Compound & Case & Method & Remark & Reacting H–C bond distance at the saddle point [Å] & Reacting Al–O bond distance at the saddle point [Å] & Reacting O–H bond distance at the saddle point [Å] & Reacting Al–C bond distance at the saddle point [Å] \\
\hline
amorphous SiO2 surface bearing 4.1 OH groups per nm² & reaction O-H* + AlEt3 → O-AlEt2* + C2H6 (AlEt3 = triethylaluminium) at a full inhibitor layer of (dimethylamino)trimethylsilane (bound by SiMe3(NMe2) + H* → SiC3H9* + C2H7N; 2.8 per nm²), 1.45 nm² cell & r²SCAN+rVV10 & one patch of a glass that a learned potential made; the slab has a lower form & 1.48 & 2.43 & 1.16 & 2.11 \\